First-principles data

According to r2SCAN, La$_7$RuPt$_4$ in No. 8 has a number of electrons in occupied 5d states per Pt atom of 8.9 and a Pt 5d-band center vs. E$_F$ (occupied states) of -3.61 eV.
According to r²SCAN + spin-orbit coupling, RaMoN$_3$ in No. 12 has an E$_g$ (r2SCAN+SOC) of 0.74 eV.